Calculated properties

- Li4CaMo3O12 [P2/c]: DFT-r2SCAN net moment 0.0 μB per atom
- AcGe2 [P6/mmm]: r2SCAN+rVV10 energy of formation -0.7 eV per atom
- beryllium silicate (Be2SiO4) [R-3]: DFT-r2SCAN density 2.97 g/cm³, energy above competing phases -15 meV/atom, cohesive energy 6.39 eV/atom [measured: density 2.98 g/cm³ (phenakite, measured specific gravity)]
- LiC5 [Cmmm]: DFT-r2SCAN density 2.24 g/cm³, energy above competing phases 17 meV/atom, cohesive energy 6.62 eV/atom, states at Fermi level 0.16 per eV per atom
- Dy3RuGa3 [C2/m]: DFT-r2SCAN density 8.73 g/cm³, energy above competing phases 15 meV/atom, states at Fermi level 0.68 per eV per atom
- Ba7SiO4(BO3)3Br [P63mc]: DFT-HSE06 calculated least direct gap 6.07 eV
- AlWO3(OH)3 [P63]: r2SCAN+rVV10 net moment 0.0 μB per atom
- Zr7WN8 [Fm-3m]: DFT-r2SCAN density 8.24 g/cm³, cohesive energy 7.06 eV/atom, states at Fermi level 0.369 per eV per atom
- arsenic trisulfide (As2S3) [Pmn21]: r2SCAN+rVV10 calculated band gap 2.3 eV [measured: As2S3 (phase not stated): band gap 2.6 eV]
- CoBe4Si (110) surface [F-43m]: RPBE (remark: on (110), with the saddle 0.43 eV below the gas) barrier to splitting gaseous H2O in RPBE 0.00 eV
- CsScTe2 [P63/mmc]: r2SCAN+rVV10 volume 35 Å³ per atom
- Y6Mg3O2N2Se6F2 [P-1]: r2SCAN+rVV10 calculated band gap 2.0 eV
- strontium metatantalate (SrTa2O6) [P4/m]: DFT-r2SCAN energy of formation -3.2 eV per atom
- Zr6Pb3C4 [P-6m2], (0001) surface: DFT-PBEsol work function 4.8 eV
- MgCo2S4 [Fd-3m]: DD-r2SCANH calculated band gap 1.8 eV
- BiVO4 [Pbcn]: DFT-HSE06 calculated least direct gap 3.73 eV
- LaTa5O14 [Pmma]: DFT-HSE06 calculated least direct gap 4.35 eV, calculated band gap with spin-orbit coupling 4.29 eV
- NdCrB4 [Pbam]: DFT-r2SCAN (remark: 4f moments left out) net moment 0.0 μB per atom
- CsC6O3NH4 (110) surface [P21/c]: DFT-r2SCAN (remark: perhaps lowered by a distortion) surface energy 0.2 J/m²
- NbNCl2 [C2/m]: r2SCAN+rVV10 volume 21 Å³ per atom
- La2MgO4 [I4/mmm]: DFT-HSE06 energy of formation -3.2 eV per atom
- Cd31Be7Ga2S40 (101) surface [P1]: DFT-r2SCAN surface energy 0.6 J/m²
- ScHfC2 (10-14) surface [R-3m], slab: large: learned potential, on a structure that it relaxed and DFT didn't adsorption energy of H by a learned potential, on a structure that it relaxed and DFT didn't -1.35 eV, adsorption energy of S by a learned potential, on a structure that it relaxed and DFT didn't -1.86 eV, adsorption energy of H less that of S by a learned potential, on a structure that it relaxed and DFT didn't 0.51 eV
- zinc blende beryllium polonide, H_i: the study of a defect (r2SCAN+rVV10, against HSE06's band edges) defect's formation energy in mid-gap, under the growth that favours it 1.34 eV